Computed values

formula  case  functional  remark  result
hydrogen-passivated (2×1) reconstruction of the silicon (001) surface, outside the reaction site  reaction SiHCl3(g) → SiHCl2* + Cl* (dissociative adsorption) at neighbouring atoms of two dimers in one row (bare Si and bare Si), slab model with a 2.36 nm² lateral cell  RPBE//r2SCAN+rVV10  not checked against measurements  adsorption energy before reaction (negative if bound) 0.24 eV; reaction energy (from the separated reactants to the product) -1.81 eV
silanol-terminated SiO₂(101) in the α-cristobalite structure, α_OH = 4.9 OH/nm² (single silanols only)  reaction O-Ru(C5H5)* + H2O → O-Ru(OH)* + CpH (co-reactant's ligand exchange; following O-H* + RuCp2 → O-Ru(C5H5)* + CpH; the grafted Ru is bonded to one O and one OH of the surface), slab model with a 1.63 nm² lateral cell  r2SCAN+rVV10  not checked against measurements  adsorption energy before reaction (negative if bound) -0.99 eV; reaction energy (from the separated reactants to the separated products) 2.32 eV; reaction energy (from the separated reactants to the adsorbed products, before desorption) -0.05 eV; desorption energy of the gaseous product 2.36 eV